{"compound": "the reaction SiCl2N(C(CH3)(NCH3))(CH3)* → Me-amd* + SiCl2* on Si-terminated IrSi(011) (axes b < a < c)", "system": "Me-amd: N,N'-dimethylacetamidinate", "method": "rev-vdW-DF2", "N-Si separation at the saddle point for the dissociating bond [angstrom]": 2.56, "ν_imag of the transition state (magnitude, slab frozen) [cm⁻¹]": 130, "net Bader charge of the adsorbate at the transition state [e]": -0.96, "ZPE correction to the forward barrier [eV]": -0.06}
{"compound": "TaN", "space_group": "P-6m2, No. 187", "system": "suspended (10-10)-oriented film, 0.76 nm in thickness,, thickness: 6 atomic layers, surfaces: nonequivalent, top termination: Ta, temperature: 300 K, current direction: [1-210]", "method": "PBEsol + non-self-consistent spin-orbit coupling on rescaled r2SCAN geometries", "remark": "not checked against measurements", "conductance per unit width in the ballistic limit [G₀/nm]": 6.23, "specific ballistic conductance Gb/A [×10¹⁵ S/m²]": 0.635, "ratio of ballistic conductance per cross-sectional area to that of the bulk": 33.5, "σ/σ_bulk in the constant relaxation time approximation with τ = τ_bulk": 38.2}
{"compound": "an isolated pair of neutral V and Hf atoms", "system": "lowest electronic state found, spin-unrestricted", "method": "scalar-relativistic r2SCAN", "⟨S²⟩ value at R = 0.3 Å": 0.76, "⟨S²⟩ value at R = 0.35 Å": 0.76, "⟨S²⟩ value at R = 0.4 Å": 0.76, "⟨S²⟩ value at R = 0.45 Å": 0.77, "⟨S²⟩ value at R = 0.5 Å": 0.76, "⟨S²⟩ value at R = 0.6 Å": 0.76}
{"compound": "gaseous Ga(CF3)", "system": "name: (trifluoromethyl)gallium", "method": "CCSD(T)//ωB97X-D3(BJ)", "ionisation energy (vertical) [eV]": 9.30}
{"compound": "wurtzite AlN", "system": "point defect Si_N, charge +2, spin 3/2, about C3v symmetry, nucleus: Al with 3 N at 1.84 Å and 1 Si at 2.39 Å, 2.39 Å from the atom with the most spin, mean of 3 alike", "method": "HSE06", "remark": "the isotropic part lacks core polarization", "²⁷Al principal hyperfine constant Aii (smallest in magnitude) [MHz]": 7.90, "principal ²⁷Al hyperfine coupling of second-largest magnitude [MHz]": 8.05, "principal ²⁷Al hyperfine coupling of largest magnitude [MHz]": 28.3}
{"compound": "gaseous GaClI⁻", "system": "singlet, anion of: chloroiodogallium", "method": "ωB97X-D3(BJ)", "harmonic vibrational frequency of mode 1 of 3 (ascending order) [cm⁻¹]": 83, "harmonic vibrational frequency of mode 2 of 3 (ascending order) [cm⁻¹]": 166, "harmonic vibrational frequency of mode 3 of 3 (ascending order) [cm⁻¹]": 276}
{"compound": "gaseous SnH(NMe2)", "system": "name: (dimethylamido)hydridotin", "method": "ωB97M-V//ωB97X-D3(BJ)", "energy change on structural relaxation of the cation after vertical ionization [eV]": -0.72, "ΔE_relax (anion, neutral geometry → anion geometry) [eV]": -0.13}
{"compound": "interstitial hydrogen just below the Co/Si-terminated (110) surface of CoSi2", "system": "H: 1.2 at./nm², strongest-binding site ≤ 2.15 Å deep", "method": "r2SCAN+rVV10 on rescaled rev-vdW-DF2 geometries", "remark": "the same calculation in rev-vdW-DF2 missed its lab check on pure metals", "E_abs = E(host + H) − E(host) − ½ E(H2, gas) [eV]": 0.81, "ΔE relative to on-surface H [eV]": 1.17}
{"compound": "amorphous Al2O3 film surface with an areal OH density of 7.2/nm²", "system": "Mo(CO)6 adsorbed on a full inhibitor layer of trichloro(propyl)silane (bound by Si(nPr)Cl3 + H* → SiC3H7Cl2* + HCl; 2.7 per nm²), less one molecule per cell,, lateral cell area 1.11 nm², under 10 Pa of gas", "method": "transition-state theory on rev-vdW-DF2//r2SCAN+rVV10", "remark": "not checked against measurements; one patch of a glass that a learned potential made; the slab has a lower form; with estimated vibrations", "log10 θeq of the intact molecule at 250 °C, neglecting reactions": -6.9}
{"compound": "the reaction MoO(NH3)Cl2* → MoO(NH3)Cl* + Cl* on Mo/N-terminated β-Mo2N(001)", "method": "harmonic transition-state theory on RPBE//rev-vdW-DF2", "log10(k1/s⁻¹), forward step, T = 200 °C": 12.8, "log10(k1/s⁻¹), forward step, T = 300 °C": 12.8, "log10(k1/s⁻¹), forward step, T = 400 °C": 12.8, "log10 of the reverse rate constant in s⁻¹ at 300 °C, per site at unit coverages": 10.0}
{"compound": "amorphous InGaZnO4 (cooled at 3 K/ps)", "system": "In atom (with a share of the trapped electrons; neighbours O at 2.20, 2.22 and 2.24 Å; nearest metal Zn at 2.96 Å; 3.88 Å from the defect) at interstitial H (charge -1; as a hydroxyl; nearest metals Zn at 2.3 Å, Ga at 2.3 Å, In at 2.5 Å, Ga at 2.8 Å and In at 2.8 Å)", "method": "r2SCAN", "remark": "such values missed their lab check, which had only other elements; a learned potential made the glass; it may ionize in a larger cell; metals trap two of the electrons, and in HSE06 such forms are almost never as stable as charge +1", "quadrupole coupling constant C_Q of ¹¹⁵In [MHz]": -279, "η (EFG)": 0.86}
{"compound": "amorphous In-Zn mixed oxide with a molar In-to-Zn ratio of 1:1", "system": "Zn atom (bonded to 4 O; 2.81 Å from the defect) at an O vacancy holding one H (charge +1; as H on metal; the missing O was bonded to 3 In and 1 Zn; nearest metals In at 2.0 Å, In at 2.3 Å, In at 2.5 Å, Zn at 2.6 Å and Zn at 2.6 Å)", "method": "r2SCAN", "remark": "not checked against measurements; a learned potential made the glass; without the cell's charged background, about 0.2 eV higher per unit of positive charge; with the core hole its sign may differ", "Zn 1s binding energy shift without final-state effects, relative to the Zn average in the defect-free film [eV]": -0.19, "initial-state Zn 1s core-level binding energy shift relative to the same atom in the defect-free structure [eV]": -0.05}
{"compound": "aqueous cleavage of the Si-Si bond of Si(OSiH3)(SiH3)(OH)-SiH3 (a cluster model of silicon with oxygen) by HF", "system": "3 additional explicit water molecules, 1 M etchant, associative mechanism", "method": "LC-ωPBE-D3(BJ)/SMD//B3LYP-D4", "remark": "this method missed its lab check; the change with temperature is unreliable", "decadic logarithm of the Eyring–Polanyi rate per bond in s⁻¹ at 80 °C with etchant at 1 mol dm⁻³": -2.0}
{"compound": "gas-phase reaction SbH2Cl → SbH + HCl", "method": "r2SCAN-D4//ωB97M-V", "remark": "not checked against measurements; the program warned about an electronic state; the products need a change of spin", "ΔH^‡(298 K), single step [kJ mol⁻¹]": 198.2}
{"compound": "CH3CH(C)CH3* → CH3C(C)CH3* + H* on Al/Co-terminated CoAl(110)", "method": "harmonic transition-state theory on rev-vdW-DF2", "remark": "this method missed its lab check on barriers", "log10(k1/s⁻¹), forward step, T = 200 °C": 7.9, "log10(k1/s⁻¹), forward step, T = 300 °C": 8.8, "log10(k1/s⁻¹), forward step, T = 400 °C": 9.4, "log10 of the reverse rate constant in s⁻¹ at 300 °C, per site at unit coverages": 5.2}
{"compound": "Hf0.5Zr0.5O2 in the antipolar Pbca phase with Sn substituting on 6.25% of cation sites and uncompensated V_O on 1.56% of O sites", "system": "fully relaxed, single Hf15Zr15Sn2O63 SQS", "method": "LDA", "remark": "not checked against measurements", "shortest lattice parameter of the pseudocubic cell [angstrom]": 4.959, "middle pseudocubic lattice parameter [angstrom]": 5.028, "longest pseudocubic axis [angstrom]": 5.200}